AlGeSbO<sub>6</sub> [No. 102] by G0W0@r²SCAN => calculated band gap by G0W0 4.80 eV
Ge2Se3S [C2] by G0W0@r²SCAN => calculated band gap by G0W0 2.90 eV
HgLu<sub>2</sub>Se<sub>2</sub>S<sub>2</sub> [No. 166] by G0W0@r²SCAN => calculated band gap by G0W0 2.58 eV
Al<sub>2</sub>Ba<sub>6</sub>TeO<sub>12</sub> [No. 69] by G0W0@r²SCAN => calculated band gap by G0W0 4.73 eV
RbPO<sub>3</sub> [No. 63] by G0W0@r²SCAN => calculated band gap by G0W0 8.34 eV
Cs7MgTe5F23 [P-1] by G0W0@r²SCAN => calculated band gap by G0W0 4.79 eV
ZnGe<sub>4</sub>As<sub>6</sub>O<sub>24</sub> [No. 148] by G0W0@r²SCAN => calculated band gap by G0W0 5.73 eV
ordered Hg<sub>0.5</sub>Cd<sub>0.5</sub>As<sub>2</sub>O<sub>6</sub> [No. 12] by G0W0@r²SCAN => calculated band gap by G0W0 3.62 eV